{"compound": "gallium nitride (GaN)", "system": "B–vacancy complex (B_Ga–V_N), charge +1, atom: N with 1 B at 1.53 Å and 3 Ga at 2.03 to 2.04 Å, 1.5 Å from the defect", "method": "r²SCAN ΔSCF", "remark": "such values missed their lab check", "N 1s core-electron binding energy shift (ΔCEBE) relative to the pristine lattice [eV]": 0.90, "N 1s BE shift due to initial-state effects, relative to the perfect lattice [eV]": 0.85, "final-state relaxation contribution to the N 1s BE shift from the perfect-lattice value [eV]": 0.05}